DFT results

We ran DFT-PBEsol on the (1 0 0) surface of tetragonal copper manganese arsenide CuMnAs [P4/nmm, no. 129] (t_film = 3.5 Å) (remark: not the ground state) and found that its density of states within about 0.2 eV of the Fermi level is 0.717 states/eV per atom, its spin polarisation near the Fermi level is -11.03 % and its largest spin moment on one atom is 2.987 μB.